Calculated properties

According to r2SCAN+rVV10, the reaction O-[C4H12NSi]* + Ru(acac)3 → O-Ru(acac)2* + [C4H12NSi]acac (Ru(acac)3 = tris(acetylacetonato)ruthenium) at a full inhibitor layer of bis(dimethylamino)dimethylsilane (bound by SiMe2(NMe2)2 + H* → SiC4H12N* + C2H7N; 2.1 per nm²) on amorphous SiO2 with 4.1 OH per nm² (1.45 nm² cell) (remark: not checked against measurements; a higher saddle may lie on the way; one patch of a glass that a learned potential made; the slab has a lower form) has a transition-state energy referenced to the reactants at infinite separation of 2.66 eV.